Computed values

Formula	Space group	System	Method	Remark	Result
Au5Sb	R32	-	PBE+D3(BJ)	doubtful	electronic DOS in a window of about ±0.4 eV centered on the Fermi energy 0.295 states/eV per atom
Rh₂Co₃CuNi₂	Fmm2	-	GGA-PBEsol	-	electronic DOS in a window of about ±0.4 eV centered on the Fermi energy 1.274 states/eV per atom; spin polarisation in the vicinity of the Fermi level -48.83 %; largest on-site spin moment 1.840 Bohr magnetons
CrTaS₄	P6̄m2	neutral chromium antisite on the tantalum site, 24-atom supercell	rev-vdW-DF2	-	electronic DOS in a window of about ±0.4 eV centered on the Fermi energy 0.404 states/eV per atom; spin polarisation in the vicinity of the Fermi level -13.89 %; net spin magnetisation per cell 0.890 Bohr magnetons; largest on-site spin moment 0.937 Bohr magnetons
TaMoN₂	P6̄m2	-	DFT-LDA	-	electronic DOS in a window of about ±0.4 eV centered on the Fermi energy 0.420 states/eV per atom
Ba₂ZrTaO₆	Cmmm	substitutional potassium impurity at the barium site, 1 in every 6 substituted	vdW-DF-C09	-	electronic DOS in a window of about ±0.4 eV centered on the Fermi energy 0.156 states/eV per atom
ordered WGe₀.₇₅Si₁.₂₅	Amm2	-	GGA-PBEsol	-	electronic DOS in a window of about ±0.4 eV centered on the Fermi energy 0.173 states/eV per atom
lanthanum chromium triantimonide (LaCrSb₃)	Pbcm	substitutional vanadium impurity at the chromium site, doped with 25% vanadium	GGA-PBE	-	electronic DOS in a window of about ±0.4 eV centered on the Fermi energy 0.572 states/eV per atom; spin polarisation in the vicinity of the Fermi level 20.00 %; net spin magnetisation per cell 8.099 Bohr magnetons; largest on-site spin moment 2.567 Bohr magnetons
Si5Ge3	P1	-	GGA-PBE	-	electronic DOS in a window of about ±0.4 eV centered on the Fermi energy 0.141 states/eV per atom; mixing enthalpy (reference states: Si and Ge, both in space group Ia3̄) 22.85 meV atom⁻¹
Ti4NiAl11	P4mm	-	GGA-PBE	-	electronic DOS in a window of about ±0.4 eV centered on the Fermi energy 0.529 states/eV per atom; spin polarisation in the vicinity of the Fermi level -2.07 %; largest on-site spin moment 0.285 Bohr magnetons
ordered HfS₁.₅Se₀.₅	P3m1	neutral sulfur antisite on the selenium site, 24-atom supercell	PBE+D3(BJ)	doubtful	electronic DOS in a window of about ±0.4 eV centered on the Fermi energy 0.170 states/eV per atom
La4Sb3	I-43d	neutral La interstitial, 28-atom cell	PBE+D4	-	electronic DOS in a window of about ±0.4 eV centered on the Fermi energy 0.852 states/eV per atom
SrCuP	P6₃/mmc	neutral copper antisite on the phosphorus site, 24-atom supercell	GGA-PBEsol	doubtful	electronic DOS in a window of about ±0.4 eV centered on the Fermi energy 0.249 states/eV per atom
SrIr2	I41/amd	under -1% of biaxial strain in the (001) plane	r2SCAN meta-GGA	-	electronic DOS in a window of about ±0.4 eV centered on the Fermi energy 0.889 states/eV per atom
TiRu₃O₈	Immm	-	r2SCAN meta-GGA	-	electronic DOS in a window of about ±0.4 eV centered on the Fermi energy 0.613 states/eV per atom
rutile ruthenium(IV) oxide	-	substitutional arsenic impurity at the oxygen site, 1 in every 16 substituted	GGA-PBEsol	-	electronic DOS in a window of about ±0.4 eV centered on the Fermi energy 0.646 states/eV per atom
CuPt-type GaAs₀.₅Sb₀.₅	-	-	r2SCAN meta-GGA	doubtful	electronic DOS in a window of about ±0.4 eV centered on the Fermi energy 0.021 states/eV per atom